Calculated properties

Calculations on RhPt₃In (001) (#63) (7.9 Å film) with OFR2 yield an electron work function of 5.00 eV.

Calculations on a neutral native sulfur interstitial in Mg₃CdZn₄S₈ (#8) (32-atom cell, from the pure elements) with r²SCAN yield a formation enthalpy of 1.75 eV.

With GGA-PBEsol, we obtain for I substituting for Se in Ba4BiSe2 (I41/amd) (1 in 8) a substitution energy of 1.02 eV.

Calculations on Mg8S6TeSe (I-42m) with GGA-PBEsol yield an average high-frequency dielectric constant of 4.450, a photon energy at which the absorption coefficient reaches 10 μm⁻¹ of 3.928 eV, a spectral reflectance at 589 nm of 16.44 %, a RI at 589 nm of 2.364, an optical constant k at λ = 589 nm of 0.000 and a RI at 193 nm of 2.200.

With GGA-PBEsol, we obtain for MgZn₂SnSe₄ (#121) (remark: doubtful: the cell and its end members may not have kept one structure) a mixing energy relative to Zn₃SnSe₄ and Mg₃SnSe₄ in the I4̄2m structure of 13.78 meV per atom.

With optB88-vdW, we obtain for LaGa₂Al₂ (#139) an electronic density of states near the Fermi level (within about 0.4 eV) of 0.417 states/eV per atom.

Calculations on aluminum incorporated on the germanium sublattice in FeNi₂GeO₆ (#146) (1 in 4) with r²SCAN yield a spin polarization near the Fermi level of 96.14 %, a cell spin magnetic moment of 31 Bohr magnetons and a largest local spin magnetic moment μ_spin of 3.985 Bohr magnetons.

Calculations on Se substituting for S in Ca2SCl2 (R-3m) (1 in 7) with GAM (remark: doubtful: it includes the strain energy of another functional's geometry) yield a substitution energy of 0.49 eV.

Calculations on YAu₂Al₂ (100) (#139) (6.1 Å film) with TM yield an electronic density of states near the Fermi level (within about 0.2 eV) of 0.691 states/eV per atom.

With r²SCAN, we obtain for SrNiGeN (#129) a lattice parameter a of 3.792 Å, a lattice parameter c of 9.081 Å, a mass per unit volume of 5.926 g/cm³, a mean nearest-neighbour (NN) spacing of 2.146 Å and a shortest interatomic distance of 1.814 Å.

Calculations on a neutral silicon vacancy in SnGe₆Si (#8) (32-atom cell, from the pure elements) with PET-MAD-S 1.6 (machine-learned potential) yield a formation enthalpy of 1.57 eV.

Calculations on a neutral aluminum vacancy (9-fold site) in Ca₃Al₄Sn₂ (#157) (54-atom cell, from the pure elements) with r²SCAN yield a formation enthalpy of 0.98 eV.

Calculations on a neutral silver vacancy in AgBiSBr₂ (#63) (30-atom cell) with N12 (remark: doubtful) yield a cell spin magnetic moment of 0.331 Bohr magnetons and a largest local spin magnetic moment μ_spin of 0.038 Bohr magnetons.

With MS1, we obtain for VMoP₂ (101̄0) (#164) (5.4 Å film) an electron work function of 4.80 eV.

Calculations on antimony incorporated on the zinc sublattice (site 4 of 5) in CdZn₅Te₆ (#156) (1 in 15) with r²SCAN yield a largest local spin magnetic moment μ_spin of 0.357 Bohr magnetons.

Calculations on TaNb₂WS₈ (#187) with rVV10 yield an electronic density of states near the Fermi level (within about 0.4 eV) of 0.541 states/eV per atom.

With PBEsol+DMFT, we obtain for RuPt₂Ni₂Al₅ (#99) a largest persistent d-electron local moment in the paramagnet of 0.047 Bohr magnetons, a largest equal-time local magnetic moment of any d shell of 1.341 Bohr magnetons and a mass enhancement factor of 1.097.

With PBEsol+DMFT, we obtain for LiCr₂IO₆ (#146) a largest persistent d-electron local moment in the paramagnet of 2.887 Bohr magnetons and a largest equal-time local magnetic moment of any d shell of 3.034 Bohr magnetons.

With DFT-LDA, we obtain for Ag substituting for Co (12-fold site) in Co2Al5 (P63/mmc) (1 in 8) an electronic density of states near the Fermi level (within about 0.4 eV) of 0.303 states/eV per atom.

With r²SCAN, we obtain for Nb2MnIr3 (P2/m) an electronic density of states near the Fermi level (within about 0.4 eV) of 0.595 states/eV per atom, a spin polarization near the Fermi level of -32.01 % and a largest local spin magnetic moment μ_spin of 3.398 Bohr magnetons.

With PBEsol+DMFT, we obtain for Pt substituting for Rh in MnRhCoGe (F-43m) (1 in 8) a largest persistent d-electron local moment in the paramagnet of 3.642 Bohr magnetons and a largest equal-time local magnetic moment of any d shell of 3.781 Bohr magnetons.

Calculations on MgSiO₃ post-perovskite with HISS yield a computed largest spacing between adjacent energy levels near the Fermi level of 8.435 eV and a computed electronic gap between occupied and empty levels of 8.435 eV. In experiments on MgSiO3 (enstatite, Pbca), the band gap is 8.8 eV (300 K, normal-incidence specular reflectance).

Calculations on Hf₃RuZn₂ (110) (#123) (9.1 Å film) with r2SCAN+SOC yield an electronic density of states near the Fermi level (within about 0.2 eV) of 0.718 states/eV per atom.

With HSE, we obtain for FeCo5 (P4/mmm) an electronic density of states near the Fermi level (within about 0.2 eV) of 0.459 states/eV per atom, a spin polarization near the Fermi level of -60.29 % and a largest local spin magnetic moment μ_spin of 3.144 Bohr magnetons.